Computed values

Within r²SCAN, BaCu(SeO3)2 (P21/c) is found to have a Cu magnetic moment of 0.67 μ_B.
monoclinic (H3O)2UF6 (C2/m, #12) was studied in r²SCAN+rVV10, where its U magnetic moment equals 1.65 μ_B.